Calculated properties

Compound, Space group, Theory, Remark, CBM effective mass [m_0]
Cu2Al2SeS3, C2, DFT-PBEsol, -, 0.19
rhombohedral Rb3Ag3Sb2, "R-3m, #166", HLE16, doubtful, 0.30
Sc4Al3N7, R-3m, DFT-r2SCAN, -, 0.38
rhombohedral Al4PBiSb2, "R3m, #160", TASK, -, 0.20